Simulation summary

Ga$_{4}$P$_{4}$Se$_{3}$S$_{13}$ (P1) | r²SCAN+rVV10 | ΔE$_{f}$ -0.5 eV per atom
K$_{2}$TeI$_{2}$Cl$_{4}$ (I4/m) | r2SCAN | high-frequency dielectric constant ε$_{∞}$ 3.84
Ir4CuB2 (Immm, no. 71) | r2SCAN | magnetization M 0.0 μ_B/atom
La$_{2}$InGaO$_{6}$ (P2$_{1}$/c) | r2SCAN | ΔE$_{f}$ -2.9 eV per atom